Calculated properties

| compound | symmetry | case | theory | mean atomic volume [Å3/atom] |
|---|---|---|---|---|
| ordered CdSi₀.₅Ge₀.₅O₃ | R-3 | - | DFT-PBEsol | 9.8 |
| ordered In₀.₇₅Ga₀.₂₅Te₀.₅Se₀.₅ | F222 | under an applied pressure of 4.5 GPa | DFT (LDA) | 24.0 |
| CaPbZr₂O₆ | P4mm | - | DFT-PBEsol | 14.2 |
| In4TeSeS2 | P3m1 | - | PBE+D3(BJ) | 29.0 |